Computed values

r2SCAN+rVV10, averaged at 300 K gives Cd4AsSe2Cl (space group #6) an average effective mass of holes of 0.45 m_e.
r²SCAN gives SrIrP (space group #198) a ρ_calc of 8.09 g/cm^3, a ΔE vs. competing phases of -147 meV per atom, an atomisation energy per atom of 5.23 eV/atom and a DOS at the Fermi level of 0.21 per eV per atom.
r²SCAN predicts that BaNd2S4 (space group #122) has an E_f of -2.38 eV/atom.
GGA-PBEsol predicts that SrZnSi (space group #194) has a cell volume per atom of 23.1 A^3/atom.
r²SCAN gives Ti3O4(OH)4 (space group C2) (remark: without LO-TO splitting) a highest optical phonon frequency at Γ of 3565 1/cm.
r²SCAN gives AcBiSb2O8 (space group #3) a cell volume per atom of 14.3 A^3/atom.
r²SCAN gives GePoO4 (space group P2/c) an E_f of -1.38 eV/atom.
r²SCAN gives AgSn3P4 (space group #221) a cell volume per atom of 20.3 A^3/atom.
r2SCAN+rVV10 gives Na3H3TeSe2 (space group #156) an orientation-averaged dn/dp of 30.72 10⁻³ per GPa, a maximum stress-optic coefficient of 80.2 per TPa, a maximum acousto-optic figure of merit M_2 for longitudinal waves of 29.59 10⁻¹⁵ s³/kg and a largest Brillouin scattering figure of merit n⁷p²/ρv of 558.2 10⁻⁹ m² s/kg.
G₀W₀@r2SCAN (with r2SCAN's spin-orbit coupling added) gives Mo2SBr2 (space group #63) a calculated G0W0+SOC direct band gap of 1.77 eV and a smallest vertical gap minus band gap by single-shot GW including spin-orbit effects of 0.00 eV.
HSE06 gives Sc2GaF9 (space group #164) a calculated energy band gap of 9.08 eV.
r2SCAN+D4 predicts that SbBr2 (space group #125) has a total magnetic moment per atom of 0.00 μB/atom.
r²SCAN predicts that KTl4 (space group #139) has a width of the hyperbolic energy window of 0.00 eV, a CIE 1976 a,b chroma of 16, a CIELAB lightness of 76, an a* value of 15, a CIE b* of -3 and a lowest plasma energy E_p over electric-field directions of 2.23 eV.
r²SCAN gives Zr11Rh7 (space group #1) a total magnetic moment per atom of 0.00 μB/atom.
r2SCAN+rVV10 predicts that KSnClF2 (space group #11) has a ρ_calc of 3.39 g/cm^3, a ΔE vs. competing phases of 55 meV per atom and an atomisation energy per atom of 3.84 eV/atom.
GGA-PBE predicts that CsTlTe (space group P63mc) has a ρ_calc of 5.36 g/cm^3, a ΔE vs. competing phases of -1 meV per atom and an atomisation energy per atom of 2.38 eV/atom.
r²SCAN predicts that K2CdGe2F12 (space group R3m) has a total magnetic moment per atom of 0.00 μB/atom.
r²SCAN gives NaNbO2 (space group P63/mmc) an E_f of -2.47 eV/atom.
r²SCAN gives VSiB (space group #63) a ρ_calc of 5.00 g/cm^3, a ΔE vs. competing phases of 24 meV per atom, an atomisation energy per atom of 5.78 eV/atom and a DOS at the Fermi level of 0.20 per eV per atom.
r²SCAN gives SrRhIrAs2 (space group I-4m2) a total magnetic moment per atom of 0.00 μB/atom.
r²SCAN predicts that pyrochlore Pb2Nd2O7 has a cell volume per atom of 14.7 A^3/atom.
r2SCAN+rVV10 gives lithium metaborate (space group #121) (remark: without LO-TO splitting) a highest optical phonon frequency at Γ of 1511 1/cm.
r²SCAN predicts that MgAl2 (space group #139) has a solar-weighted absorptance of a planar surface of 13 %, a plasmonic quality factor −ε_1/ε_2 at 633 nm of 1.48, a power reflection coefficient at 633 nm of 86 %, a daylight transmittance at a film thickness of 10 nm of 10 %, a variation of reflectance R with polarisation at 633 nm of 15 points and an ω_p,mid/ω_p,max (principal values) of 1.
r2SCAN, from the optical spectrum predicts that TiPd2 (space group #71) has a free-carrier plasma frequency ω_p of 4.38 eV.